We ran PET-OMAD-S (machine-learned potential) on Lu4SnC2Sb (P-6m2) and found that its formation enthalpy is -0.6 eV atom⁻¹.
When the lead tin mercury sulfide Pb2Sn3HgS6 (No. 8) is calculated with vdW-DF-cx (remark: doubtful: it includes the strain energy of another functional's geometry), the formation enthalpy is -0.6 eV atom⁻¹.
We ran DFT (LDA) on the barium zinc tungsten sulfide Ba2ZnWS6 (No. 225) (remark: doubtful: it includes the strain energy of another functional's geometry) and found that its formation enthalpy is -1.2 eV atom⁻¹.
We ran PET-OMat-S (machine-learned potential) on Ga2Ag2Mg2SeS5 (No. 1) and found that its formation enthalpy is -0.8 eV atom⁻¹.
When the yttrium gallium indium nitride Y3Ga2InN6 (No. 12) is calculated with DFT-PBEsol, the formation enthalpy is -0.8 eV atom⁻¹.
When GaAlNa2S3Te (No. 1) is calculated with DFT-r2SCAN, the formation enthalpy is -1.2 eV atom⁻¹.
We ran DFT-r2SCAN on SiF3 (No. 225) and found that its formation enthalpy is -2.7 eV atom⁻¹.
When intermetallic HfZrMoNi (No. 99) is calculated with DFT-HSE06, the formation enthalpy is -0.2 eV atom⁻¹.
When the sodium lithium potassium sulfide NaLiK2S2 (No. 5) is calculated with DFT-HSE06 (remark: doubtful: it includes the strain energy of another functional's geometry), the formation enthalpy is -1.0 eV atom⁻¹.
We ran DFT-r2SCAN on intermetallic YAu5 (No. 123) and found that its formation enthalpy is -0.4 eV atom⁻¹.
We ran optB88-vdW on Sn5Ge2Si3 (Imm2) (remark: doubtful: it includes the strain energy of another functional's geometry) and found that its formation enthalpy is 0.1 eV atom⁻¹.
We ran DFT-HSE06 on the titanium germanide Ti2Ge (No. 129) (remark: doubtful: it includes the strain energy of another functional's geometry) and found that its formation enthalpy is -0.6 eV atom⁻¹.